DFT results

We ran r2SCAN with HSE06 band edges on a crystalline TiN/ZrO2 stack, interfacial oxygen 2 nm⁻² (remark: a learned potential made the glass; doubtful) and found that its hole barrier height is 3.734 eV.

We ran r2SCAN with HSE06 band edges on a crystalline Mo3Mg/HfO2 stack (remark: a learned potential made the glass; doubtful) and found that its hole barrier height is 4.092 eV.